BiCs₂Mg₂Sb (space group P4mm) | PET-OMat-S (machine-learned potential) | bulk modulus: 15 GPa
AgCuSe₂SiTe₂Zn (space group P1) | PET-OMat-S (machine-learned potential) | bulk modulus: 49 GPa